Computed values

| Compound | System | Method | Remark | Result |
|---|---|---|---|---|
| reaction Rh(cod)(Cp)* → Rh(cod)* + (Cp)* on Rh(111) precovered with 5.1 O per nm² | 1.57 nm² cell, cod: 1,5-cyclooctadiene | r2SCAN+rVV10//rev-vdW-DF2 | the same calculation in rev-vdW-DF2 missed its lab check on clean surfaces' barriers; the saddle is mainly another motion than the bond's breaking; the slab's lower magnetic state isn't used | activation barrier from the adsorbed reactant 0.52 eV |
| transfer of one fluorine atom from adsorbed Mo(NH2)F to the Mo/N-terminated β-Mo2N(001) surface to leave adsorbed Mo(NH2) | - | optB88-vdW//rev-vdW-DF2 | the same calculation in rev-vdW-DF2 missed its lab check; the program warned about an electronic state | activation barrier from the adsorbed reactant 1.13 eV |
| reaction AlH(Me-amd)* → Al(Me-amd)* + H* on Al/Ir-terminated IrAl(110) | Me-amd: N,N'-dimethylacetamidinate | r2SCAN+rVV10//rev-vdW-DF2 | the same calculation in rev-vdW-DF2 missed its lab check; a bond is so stretched that an adsorbate may be little more than its pieces | activation barrier from the adsorbed reactant 0.22 eV |
| dissociation of adsorbed Ti(NH3)I2 into adsorbed Ti(NH3)I and I on the N/Ti-terminated TiN(100) surface | - | rev-vdW-DF2 | this method missed its lab check; the top lies below the separated reactants or products | activation barrier from the adsorbed reactant 0.63 eV |
| the reaction NH3* → NH2* + H* on Ru(10-11) | - | rev-vdW-DF2 | this method missed its lab check | activation barrier from the adsorbed reactant 0.87 eV; energy of the transition state relative to the gas-phase reactant -0.35 eV |
| the reaction CH2CH* → C2H2* + H* on Mo(110) | - | optB88-vdW//rev-vdW-DF2 | the same calculation in rev-vdW-DF2 missed its lab check; the saddle is mainly another motion than the bond's breaking | activation barrier from the adsorbed reactant 0.06 eV |
| OSiO(ads) → SiO(ads) + O(ads) on Al-terminated γ-TiAl(110) | - | optB88-vdW//rev-vdW-DF2 | the same calculation in rev-vdW-DF2 missed its lab check | activation barrier from the adsorbed reactant 0.32 eV |
| cyclo[C(CH2CH3)(SiI)CHCHCHCH]* → cyclo[C(CH2CH3)(Si)CHCHCHCH]* + I* on Ru/Si-terminated CsCl-type RuSi(110) | - | r2SCAN+rVV10//rev-vdW-DF2 | the same calculation in rev-vdW-DF2 missed its lab check; close to its periodic image, so may depend on the cell's size; DFT didn't follow the whole path | activation barrier from the adsorbed reactant 0.27 eV |
| COH_ads → CO_ads + H_ads on silicon-terminated tetragonal WSi2(112) | - | rev-vdW-DF2 | this method missed its lab check | activation barrier from the adsorbed reactant 0.72 eV |
| dissociation of adsorbed CH3Br into adsorbed CH3 and adsorbed Br on the Si-terminated (021) surface of C49-TiSi2 (indexed with a < c < b) | - | rev-vdW-DF2 | this method missed its lab check | activation barrier from the adsorbed reactant 0.56 eV; energy of the transition state relative to the gas-phase reactant 0.17 eV |
| surface decomposition of CH3C(CH)O* to CH2C(CH)O* + H* on the Si termination of NiSi2(111) | - | rev-vdW-DF2 | this method missed its lab check | activation barrier from the adsorbed reactant 1.05 eV |
| reaction Al(CH3CH(CH2)CH3)2(N(CH3)2)* → Al(CH3CH(CH2)CH3)(N(CH3)2)* + CH3CH(CH2)CH3* on Al/Sc-terminated Al3Sc(111) | - | optB88-vdW//rev-vdW-DF2 | the same calculation in rev-vdW-DF2 missed its lab check | activation barrier from the adsorbed reactant 0.55 eV; energy of the transition state relative to the gas-phase reactant -1.57 eV |
| the reaction (Cp)* → CHCHCHCHCH* on Ni-terminated δ-Ni2Si(100) (axes b < a < c) | - | optB88-vdW//rev-vdW-DF2 | the same calculation in rev-vdW-DF2 missed its lab check | activation barrier from the adsorbed reactant 1.10 eV |
| surface decomposition of CH2CH* to C2H2* + H* on the Al termination of Al3Ti(110) | - | r2SCAN+rVV10//rev-vdW-DF2 | the same calculation in rev-vdW-DF2 missed its lab check | activation barrier from the adsorbed reactant 0.69 eV |
| H-transfer step from adsorbed CH3N(CH)CH2CN(CH3)CH3 to the Co(0001) surface, CH3N(CH)CH2CN(CH3)CH3* → CH3N(CH)CH2CN(CH2)CH3* + H* | - | RPBE//rev-vdW-DF2 | - | activation barrier from the adsorbed reactant 1.03 eV |
| scission of PF* to F* + P* on MnP-structured RhSi(011) with Si termination (axes b < a < c) | - | optB88-vdW//rev-vdW-DF2 | the same calculation in rev-vdW-DF2 missed its lab check | activation barrier from the adsorbed reactant 0.36 eV |
| Al(iPr-amd)(C2H5)* → Al(C2H5)* + iPr-amd* on Al/Ni-terminated NiAl(110) | iPr-amd: N,N'-diisopropylacetamidinate | rev-vdW-DF2 | this method missed its lab check | activation barrier from the adsorbed reactant 1.06 eV |
| the reaction CH2CHCH2* → CH2CHCH* + H* on Co/Si-terminated CoSi(100) | - | r2SCAN+rVV10//rev-vdW-DF2 | the same calculation in rev-vdW-DF2 missed its lab check; the barrier may be too low, as DFT didn't follow the whole path; the slab's lower magnetic state isn't used | activation barrier from the adsorbed reactant 1.38 eV |
| reaction Ir(cod)* → Ir* + cod* on Si-terminated IrSi(011) (axes b < a < c) | cod: 1,5-cyclooctadiene | optB88-vdW//rev-vdW-DF2 | the same calculation in rev-vdW-DF2 missed its lab check; only an estimate, as no saddle converged | activation barrier from the adsorbed reactant 2.31 eV |
| NiO* dissociation to Ni* and O* on the Ni(111) surface | - | rev-vdW-DF2 | this method missed its lab check; the saddle has no imaginary mode on a rigid slab | activation barrier from the adsorbed reactant 0.10 eV |
| H-transfer step from adsorbed CH3CH to the Ir(211) surface, CH3CH* → CH3C* + H* | - | r2SCAN+rVV10//rev-vdW-DF2 | the same calculation in rev-vdW-DF2 missed its lab check | activation barrier from the adsorbed reactant 0.31 eV |
| surface decomposition of AlBr2I* to AlBr2* + I* on the Al termination of Al3Ta(110) | - | rev-vdW-DF2 | this method missed its lab check | activation barrier from the adsorbed reactant 0.37 eV; energy of the transition state relative to the gas-phase reactant -2.16 eV |
| reaction Ta(N(CH3)2)N* → Ta(N(CH3)2)* + N* on N-terminated ε-TaN(10-11) | - | rev-vdW-DF2 | this method missed its lab check; the saddle has no imaginary mode on a rigid slab | activation barrier from the adsorbed reactant 1.39 eV |
| the reaction CH3NH* → CH3* + NH* on Si-terminated hexagonal MoSi2(10-11) | - | optB88-vdW//rev-vdW-DF2 | the same calculation in rev-vdW-DF2 missed its lab check | activation barrier from the adsorbed reactant 2.26 eV |